Simulation summary

Formula; System; Method; Remark; Segregation energy from a substitutional site in bulk Ru (negative if bound) [eV]
Nb at the Σ7 (0001) twist grain boundary in hcp Ru; substituting for Ru 3.2 Å from the boundary plane, one solute atom per 1.33 nm²; r²SCAN; this method missed its lab check; 0.00